DFT results

| Formula | Symmetry | Theory | Remark | Result | lab value |
|---|---|---|---|---|---|
| In<sub>2</sub>S<sub>2</sub>Br | C2/m | r²SCAN | - | m<sub>h</sub>* along the heaviest direction 12.39 m_e; separation ΔE between the top valence band and the next lower band at the hole band edge 0.10 eV; smallest vertical gap to the next band up among states near the conduction band edge 0.65 eV; smallest separation ΔE<sub>min</sub> to the next band for near-edge hole states 0.02 eV; r²SCAN mean in-plane hole mass 1.60 m_e | - |
| NaCrTe2 | P-3m1 | r²SCAN | or more | m<sub>h</sub>* along the heaviest direction 50 m_e | - |
| Zn<sub>2</sub>P<sub>2</sub>Se<sub>6</sub> | C2/m | r²SCAN | - | m<sub>h</sub>* along the heaviest direction 3.31 m_e; separation ΔE between the top valence band and the next lower band at the hole band edge 0.64 eV; smallest vertical gap to the next band up among states near the conduction band edge 0.34 eV; smallest separation ΔE<sub>min</sub> to the next band for near-edge hole states 0.36 eV; r²SCAN mean in-plane hole mass 0.44 m_e | - |
| InTe | Cmc2<sub>1</sub> | r²SCAN | - | m<sub>h</sub>* along the heaviest direction 1.48 m_e; hole density-of-states effective mass 1.46 m_e; separation ΔE between the top valence band and the next lower band at the hole band edge 0.02 eV; smallest separation ΔE<sub>min</sub> to the next band for near-edge hole states 0.00 eV; hole effective mass averaged in the layer plane 0.45 m_e | InTe (tetragonal, I4/mcm): hole mass = 0.26 m_e |